compound  space group  theory  remark  mixing energy relative to CdAlAsSe and CdAlSbSe in the R3m structure [meV/atom]
Al₃Cd₃Sb₂AsSe₃  Cm  rSCAN  doubtful: it includes the strain energy of another functional's geometry  -0.303